Calculated properties

We ran DFT-LDA on Y$_3$Ni$_8$Ga [Cm, #8] and found that its DOS near E$_F$ (about ±0.4 eV) is 0.783 states/eV per atom.

When a substitutional lanthanum impurity at the hafnium site (LaHf) in Hf$_2$TiSe$_4$Te$_2$ [C2/m, #12] (1 out of 6) is calculated with r2SCAN+D3(BJ), the energy of substitution is -0.01 eV.

Experimentally, CaZrO3 (perovskite, Pnma) has a formation enthalpy of -1766.9 kJ/mol (298.15 K). When calcium zirconate [R$\bar{3}$, #148] is calculated with r2SCAN meta-GGA, the formation energy is -3.58 eV atom⁻¹.

We ran r2SCAN+SOC on a Ge$_5$Si(0 1 0) slab [P2$_1$/m, #11] (8.0 Å film with H-terminated surfaces) and found that its ionization potential (IP) is 4.58 eV.

We ran r2SCAN meta-GGA on Ga$_4$Al$_4$P$_7$As [Cm, #8] and found that its unit-cell edge length a is 14.41 angstrom, its cell parameter along the b axis is 3.873 angstrom and its c is 13.41 angstrom.

When a CuPd$_6$AuSn$_4$(10$\bar{1}$0) slab [P$\bar{3}$m1, #164] (3.9 Å thick) is calculated with HSE06 hybrid DFT, the DOS near E$_F$ (about ±0.2 eV) is 0.392 states/eV per atom.

When a CaAg$_2$GeF$_8$(0 1 0) slab [Cmmm, #65] (11.4 Å thick) is calculated with HISS (remark: doubtful: it includes the strain energy of another functional's geometry), the surface energy is 0.06 J/m².

When a HfTiNbSn(1 1 0) slab [P4mm, #99] (7.4 Å thick) is calculated with r2SCAN+SOC, the electron work function is 4.37 eV.